Computed values

| formula | space group | theory | Fermi-level density of states [per eV per atom] |
|---|---|---|---|
| TiVMn<sub>2</sub> | Fm-3m | r²SCAN | 0.66 |
| Sr<sub>2</sub>IrSbN | P4/mmm | r2SCAN+rVV10 | 0.42 |
| Cu<sub>2</sub>O<sub>2</sub>F | C2/c | r²SCAN | 0.14 |
| Hf<sub>2</sub>ZrNiPd<sub>3</sub>As<sub>4</sub> | Pm | r²SCAN | 0.099 |